crystal	space group	method	bulk modulus B [GPa]
B₂NP	Cm	GFN1-xTB (tight binding)	213
LaInGa	P6̄m2	SevenNet-0 (machine-learned potential)	48
Ag₃AuCu₂Sn₂	Amm2	PET-OMat-S (machine-learned potential)	83
LiPbN	P4₂/mmc	DFT-PBE	59